Ba₂Lu₂O₅ (space group P4/mmm, tetragonal) by DFT-LDA (remark: doubtful: it includes the strain energy of another functional's geometry) => E_f -3.36 eV/atom
B₂NP (space group Pmn2₁, orthorhombic), -0.75% [010] uniaxial strain by DFT (PBEsol) => calculated VBM–CBM gap 0.26 eV